Computed values

Ga2MgN4Sn in #121 by DFT (PBEsol) -> lowest zone-center optical phonon frequency (negative if imaginary) 169.8 cm^-1
As3In4Sb in #160, -1% biaxial strain in the (0001) plane by N12 -> lowest zone-center optical phonon frequency (negative if imaginary) 31.80 cm^-1
AuZnGe in F-43m by SevenNet-l3i5 (machine-learned potential) -> lowest zone-center optical phonon frequency (negative if imaginary) 98.59 cm^-1
CaScZn4 in #47 by PET-OMat-S (machine-learned potential) -> lowest zone-center optical phonon frequency (negative if imaginary) 84.02 cm^-1
YPd2Sn in Fm-3m by DFT (r2SCAN) (remark: doubtful: differences from other cells or methods may come from unequal k-meshes, smearings or other settings) -> lowest zone-center optical phonon frequency (negative if imaginary) 60.22 cm^-1
Mg2Ni3As in R-3m by DFT (PBEsol) -> lowest zone-center optical phonon frequency (negative if imaginary) 115.7 cm^-1, phonon contribution to the basal-plane electrical resistivity at 300 K 24.26 uOhm cm, phonon-limited electrical resistivity ρc at 300 K 7.264 uOhm cm, e-ph coupling constant 0.272, mean free path le of conduction electrons at 300 K 8.441 nm
AsLaPt in #109, +3% biaxial strain in the (110) plane by SevenNet-0 (machine-learned potential) -> lowest zone-center optical phonon frequency (negative if imaginary) 39.56 cm^-1
Al2AsIn2P3 in #115, on the lattice of In2Ga2P3As by HSE12s -> lowest zone-center optical phonon frequency (negative if imaginary) 57.34 cm^-1
Hg2PbSeTe3Zn in #25, on the lattice of ZnCdHg2SeTe3 by hybrid DFT (HSE06) -> lowest zone-center optical phonon frequency (negative if imaginary) -29.21 cm^-1
VSi2 in Cmcm, on the lattice of TiSi2 by HSEsol -> lowest zone-center optical phonon frequency (negative if imaginary) 131.4 cm^-1
Ga4N3Sb in P3m1, on the lattice of Ga4N3As by GFN1-xTB (tight binding) -> lowest zone-center optical phonon frequency (negative if imaginary) -33.51 cm^-1
As2TiZr in #164 by DFT (LDA) -> lowest zone-center optical phonon frequency (negative if imaginary) 74.96 cm^-1
ZnO in F-43m, -2.4% uniaxial strain along [110], other dimensions held by hybrid DFT (HSE06) -> lowest zone-center optical phonon frequency (negative if imaginary) 401.9 cm^-1
S3Zr in #11, -1.5% uniaxial strain along [010] by PET-OMat-S+D3(BJ) (machine-learned potential) -> lowest zone-center optical phonon frequency (negative if imaginary) 75.06 cm^-1
Nb3C in Immm by SevenNet-0 (machine-learned potential) -> lowest zone-center optical phonon frequency (negative if imaginary) 117.2 cm^-1
O5STi3 in #157 by SevenNet-0+D3(BJ) (machine-learned potential) -> lowest zone-center optical phonon frequency (negative if imaginary) 72.38 cm^-1
BeHgS4Zn2 in #160 by PET-OMAD-S+D3(BJ) (machine-learned potential) -> lowest zone-center optical phonon frequency (negative if imaginary) 26.81 cm^-1
Cd2STe in #31, at 1.5 GPa by DFT (PBEsol) -> lowest zone-center optical phonon frequency (negative if imaginary) 28.30 cm^-1
InAl3P4 in Amm2 by DFT (r2SCAN) -> lowest zone-center optical phonon frequency (negative if imaginary) 73.65 cm^-1, average lattice thermal conductivity at 300 K 37.58 W m⁻¹ K⁻¹, average κL at 300 K (isotopically pure) 37.67 W m⁻¹ K⁻¹
Rb2CaF4 in I4/mmm by DFT (PBEsol) -> lowest zone-center optical phonon frequency (negative if imaginary) 46.23 cm^-1, one-third of the trace of the high-frequency dielectric tensor 2.132, directionally averaged long-wavelength refractive index 1.460, optical anisotropy Δn (ne − no) 0.008
Al2AsIn3Sb4 in #160, at 0.5 GPa by PET-MAD-S 1.6+D3(BJ) (machine-learned potential) -> lowest zone-center optical phonon frequency (negative if imaginary) 25.67 cm^-1
SrSb3 in C2/m by DFT (r2SCAN) -> lowest zone-center optical phonon frequency (negative if imaginary) 24.84 cm^-1
Al2Ca3Te6 in #146 by DFT (PBEsol) -> lowest zone-center optical phonon frequency (negative if imaginary) 37.90 cm^-1
BeZnS2 in Pmn21 by DFT (PBEsol) -> lowest zone-center optical phonon frequency (negative if imaginary) 83.66 cm^-1, one-third of the trace of the high-frequency dielectric tensor 5.751, average lattice thermal conductivity at 300 K 20.78 W m⁻¹ K⁻¹, average κL at 300 K (isotopically pure) 21.88 W m⁻¹ K⁻¹, directionally averaged long-wavelength refractive index 2.398
CuNCO in P21/m by rev-vdW-DF2 -> lowest zone-center optical phonon frequency (negative if imaginary) 63.63 cm^-1
Al4CuPtRh2 in #21 by DFT (PBEsol) -> lowest zone-center optical phonon frequency (negative if imaginary) 86.27 cm^-1, e-ph coupling constant 0.198, mean free path le of conduction electrons at 300 K 14.73 nm
Ag4CsKRb2S4 in #12, +2% biaxial strain in the (100) plane by DFT (PBEsol) -> lowest zone-center optical phonon frequency (negative if imaginary) 45.85 cm^-1
CaMo2O5 in #11 by DFT (r2SCAN) -> lowest zone-center optical phonon frequency (negative if imaginary) -148.3 cm^-1
LiNi5 in #123 by DFT (r2SCAN) -> lowest zone-center optical phonon frequency (negative if imaginary) 88.09 cm^-1
B20 RuSi, +1% uniaxial strain along [110] by SOGGA11 -> lowest zone-center optical phonon frequency (negative if imaginary) 166.1 cm^-1
Na2PbS3SeZn in #8 by DFT (PBEsol) -> lowest zone-center optical phonon frequency (negative if imaginary) 50.25 cm^-1
gamma-Ni2O4Si, -0.8% biaxial strain in the (110) plane by SevenNet-0 (machine-learned potential) -> lowest zone-center optical phonon frequency (negative if imaginary) 117.2 cm^-1